hydrolytic Si–O bond scission by H₃O⁺ in aqueous acid for silicon oxynitride modeled as the SiF₃-OSi(NH₂)₃ cluster, plus 3 explicit H2O, etchant conc. 1 M, proceeding associatively by PBE0-D3(BJ)/SMD//B3LYP-D4 (remark: this method missed its lab check) -> reactant-complex free energy at 25 °C, referenced to the free reactants -7.0 kJ/mol, G_rel of the 1st intermediate (adduct, T = 25 °C, referenced to separated reactants) -15.1 kJ/mol, Gibbs energy ΔG of the 2nd intermediate (addition complex) relative to the infinitely separated reactants at 25 °C -29.6 kJ/mol, Gibbs energy ΔG of transition state 3 (hydrogen transfer step) with respect to infinitely separated reactants at 25 °C -1.2 kJ/mol, Gibbs energy ΔG at 25 °C of the third intermediate (an adduct) referenced to infinitely separated reactants 0.3 kJ/mol, free energy of the Si–O bond-breaking transition state TS4 relative to the isolated reactants at 25 °C 4.9 kJ/mol
the aqueous cleavage of the Si-N bond of Si(NH2)3-NH2 (a cluster model of silicon nitride) by F⁻, 3 further explicit waters, etchant at 1 mol/L, associative path by ωB97M-V/C-PCM//B3LYP-D4 (remark: this method missed its lab check) -> reactant-complex free energy at 25 °C, referenced to the free reactants 32.4 kJ/mol, ΔG‡(TS1) vs. separated reactants (Si–F formation, 25 °C) 76.2 kJ/mol, G_rel of the 1st intermediate (adduct, T = 25 °C, referenced to separated reactants) 56.0 kJ/mol, G(TS2) − G(separated reactants) for H transfer at 25 °C 60.9 kJ/mol, Gibbs energy ΔG of the 2nd intermediate (addition complex) relative to the infinitely separated reactants at 25 °C 44.7 kJ/mol, G(TS3, Si-N breaking) − ΣG(isolated reactants) at 25 °C 75.3 kJ/mol
wet-etch reaction in which HF₂⁻(aq) breaks the Si-Si bond of silicon native oxide modeled as a SiH(OSiH₃)(SiH₃)-SiH₃ cluster, plus 3 explicit H2O, etchant conc. 1 M, proceeding associatively by LC-ωPBE-D3(BJ)/SMD//B3LYP-D4 (remark: this method missed its lab check) -> reactant-complex free energy at 25 °C, referenced to the free reactants 36.0 kJ/mol, G_rel of the 1st intermediate (adduct, T = 25 °C, referenced to separated reactants) 39.5 kJ/mol, free energy of the Si–Si cleavage transition state TS2 at 25 °C relative to the reactants at infinite separation 88.6 kJ/mol, relative Gibbs energy ΔG of INT2 (bond cleaved, incoming group bound to the central atom, 25 °C, separated reactants as zero) 86.2 kJ/mol, Gibbs free energy of TS3 (2 H transfers) relative to the separated reactants at 25 °C 88.8 kJ/mol, G_rel of the product complex (25 °C, reference: infinitely separated reactants) -80.5 kJ/mol
Zr–N bond breaking by acid (H₃O⁺) hydrolysis at an oxidized zirconium nitride surface in water (cluster model: Zr(OH)₃-NHZr(OH)₃), hydrolysis reaction, 3 additional explicit waters, etchant concentration 1 mol/L by ωB97M-V/SMD//B3LYP-D4 (remark: this method missed its lab check; includes the metal's uptake of water; the metal may hold too few waters; forms with a further bridge, which can be much lower, were left out) -> reactant-complex free energy at 25 °C, referenced to the free reactants -164.8 kJ/mol, G_rel of the product complex (25 °C, reference: infinitely separated reactants) -184.6 kJ/mol
cleavage of the Ge–Ge bond in the Ge cluster model Ge(GeH₃)₂(OH)-GeH₃ by aqueous OH⁻, plus 3 explicit H2O, etchant conc. 1 M, proceeding associatively by PBE0-D3(BJ)/SMD//B3LYP-D4 (remark: this method missed its lab check) -> reactant-complex free energy at 25 °C, referenced to the free reactants 7.8 kJ/mol, activation free energy ΔG‡ from the isolated reactants to TS1 at 25 °C (H transfer with formation of the Ge-O bond) 36.8 kJ/mol, G_rel of the 1st intermediate (adduct, T = 25 °C, referenced to separated reactants) 37.8 kJ/mol, free energy of the Ge–Ge cleavage transition state TS2 at 25 °C relative to the reactants at infinite separation 68.4 kJ/mol, relative Gibbs energy ΔG of INT2 (bond cleaved, incoming group bound to the central atom, 25 °C, separated reactants as zero) 57.3 kJ/mol, Gibbs energy ΔG of transition state 3 (hydrogen transfer step) with respect to infinitely separated reactants at 25 °C 83.1 kJ/mol
Si–Si bond cleavage in the SiGe cluster model Si(GeH₃)₂(OH)-SiH₃ by F⁻ in aqueous solution, plus 3 explicit H2O, etchant conc. 1 M, proceeding associatively by ωB97M-V/C-PCM//B3LYP-D4 (remark: this method missed its lab check) -> reactant-complex free energy at 25 °C, referenced to the free reactants 20.4 kJ/mol, ΔG‡(TS1) vs. separated reactants (Si–F formation, 25 °C) 29.1 kJ/mol, G_rel of the 1st intermediate (adduct, T = 25 °C, referenced to separated reactants) 18.6 kJ/mol, free energy of the Si–Si cleavage transition state TS2 at 25 °C relative to the reactants at infinite separation 61.3 kJ/mol, relative Gibbs energy ΔG of INT2 (bond cleaved, incoming group bound to the central atom, 25 °C, separated reactants as zero) 51.4 kJ/mol, G_rel of the product complex (25 °C, reference: infinitely separated reactants) -61.4 kJ/mol
aqueous cleavage of the Ge-O bond of Ge(OH)3-OSiH3 (a cluster model of SiGe's oxide) by HF2⁻ with NH4⁺, 3 additional explicit water molecules, 1 M preassociated etchant, associative pathway by PBE0-D3(BJ)/SMD//B3LYP-D4 (remark: this method missed its lab check) -> reactant-complex free energy at 25 °C, referenced to the free reactants 11.0 kJ/mol, ΔG‡(TS1) vs. separated reactants (Ge–F formation, 25 °C) 30.5 kJ/mol, G_rel of the 1st intermediate (adduct, T = 25 °C, referenced to separated reactants) 10.8 kJ/mol, Gibbs energy ΔG of the 2nd intermediate (addition complex) relative to the infinitely separated reactants at 25 °C 22.1 kJ/mol, G_rel of the product complex (25 °C, reference: infinitely separated reactants) -1.4 kJ/mol
hydrolytic Si–N scission mediated by aqueous HF in a Si(NH₂)₃-NHSiH₃ cluster representing silicon nitride, plus 3 explicit H2O, etchant conc. 1 M, proceeding associatively by ωB97M-V/SMD//B3LYP-D4 (remark: this method missed its lab check) -> reactant-complex free energy at 25 °C, referenced to the free reactants -3.9 kJ/mol, ΔG‡(TS1) vs. separated reactants (Si–O formation, 25 °C) 26.1 kJ/mol, G_rel of the 1st intermediate (adduct, T = 25 °C, referenced to separated reactants) 20.9 kJ/mol, Gibbs energy ΔG of the 2nd intermediate (addition complex) relative to the infinitely separated reactants at 25 °C -5.6 kJ/mol, Gibbs energy ΔG of transition state 3 (hydrogen transfer step) with respect to infinitely separated reactants at 25 °C 18.0 kJ/mol, Gibbs energy ΔG at 25 °C of the third intermediate (an adduct) referenced to infinitely separated reactants -24.5 kJ/mol
Ge-O bond cleavage in GeH₃-OH by HF in aqueous solution, plus 3 explicit H2O, etchant conc. 1 M, proceeding associatively by DLPNO-CCSD(T)/CBS//B3LYP-D4 plus ωB97M-V/SMD solvation (remark: this method missed its lab check) -> reactant-complex free energy at 25 °C, referenced to the free reactants 19.2 kJ/mol, G_rel of the 1st intermediate (adduct, T = 25 °C, referenced to separated reactants) 83.4 kJ/mol, Gibbs energy ΔG of the 2nd intermediate (addition complex) relative to the infinitely separated reactants at 25 °C 13.5 kJ/mol, G_rel of the product complex (25 °C, reference: infinitely separated reactants) 14.4 kJ/mol
reaction of the NH₂O⁻ anion with Si(OH)₂F–OSiH₃ (model compound for SiO₂) that cleaves the Si–O linkage in water, plus 3 explicit H2O, etchant conc. 1 M, proceeding associatively by r2SCAN-D4/SMD//B3LYP-D4 (remark: this method missed its lab check) -> reactant-complex free energy at 25 °C, referenced to the free reactants -43.6 kJ/mol, ΔG‡(TS1) vs. separated reactants (Si–O formation, 25 °C) -7.1 kJ/mol, Gibbs free energy change for forming the intermediate adduct from the separated reactants at 25 °C -30.6 kJ/mol, G(TS2) − G(separated reactants) for the Si–O bond-breaking step at 25 °C 19.1 kJ/mol, G_rel of the product complex (25 °C, reference: infinitely separated reactants) -25.6 kJ/mol
aqueous Ge-H bond hydrolysis in Ge(GeH₃)₂(OH)-H (a Ge model cluster), 3 additional explicit water molecules, pure water, direct pathway without an adduct by PBE0-D3(BJ)/SMD//B3LYP-D4 (remark: this method missed its lab check) -> reactant-complex free energy at 25 °C, referenced to the free reactants 9.1 kJ/mol, relative Gibbs free energy of the TS for Ge–O formation, Ge–H cleavage and 3 H transfers at 25 °C (separated reactants = 0) 147.9 kJ/mol, G_rel of the product complex (25 °C, reference: infinitely separated reactants) 1.0 kJ/mol
aqueous cleavage of the Si-O bond of Si(OH)2-O in the ring Si(OH)2O(Si(OH)2O)3 (a cluster model of SiO2) by H3PO4, plus 3 explicit H2O, etchant conc. 1 M, proceeding associatively by LC-ωPBE-D3(BJ)/SMD//B3LYP-D4 (remark: this method missed its lab check) -> reactant-complex free energy at 25 °C, referenced to the free reactants -9.0 kJ/mol, ΔG‡(TS1) vs. separated reactants (Si–O formation, 25 °C) 45.7 kJ/mol, Gibbs free energy change for forming the intermediate adduct from the separated reactants at 25 °C 40.1 kJ/mol, G(TS2) − G(separated reactants) for Si–O bond breaking with H transfer at 25 °C 56.6 kJ/mol, G_rel of the product complex (25 °C, reference: infinitely separated reactants) 12.0 kJ/mol